Computed values

With r2SCAN+rVV10, we obtain for C₄H₆FKN₂O₆S [#2] a calculated band gap of 4.57 eV.

With HSE, we obtain for AgSb₂As [#99] a calculated band gap of 0.00 eV.

Calculations on PuAuBr₄ [#15] with r2SCAN+rVV10 yield a calculated band gap of 1.02 eV.

With HSE, we obtain for Hf₄Se₅S [#12] a calculated band gap of 0.00 eV.

Calculations on KTiVBr6 [C2/c] with r2SCAN+U+rVV10 yield a calculated band gap of 1.22 eV.

With HSE, we obtain for Fe2RuSi [Pmmm] a calculated band gap of 0.00 eV.

With HSE, we obtain for Zr₄MgO₉ [#12] a calculated band gap of 5.31 eV.

With HSE, we obtain for CrC₃N₃H₆S₆ [#148] a calculated band gap of 3.51 eV.

With HSE, we obtain for Li3Sc3HfSe8 [R-3m] a calculated band gap of 1.77 eV.

With HSE, we obtain for C₆H₄Cl₂N₂Ni [#62] a calculated band gap of 3.57 eV.

Calculations on CuTmCaSe₃ [#63] with HSE (remark: 4f levels left out) yield a calculated band gap of 1.86 eV.

Calculations on Ta₂Bi₂CaO₉ [#12] with HSE yield a calculated band gap of 3.62 eV.